Computed values

Task: estimate the diffusion Monte Carlo on cohesion (with LDA's fixed nodes, against r2SCAN) result for CaCl2F8 (I422).
Answer: diffusion Monte Carlo correction to the cohesive energy -0.24 eV per atom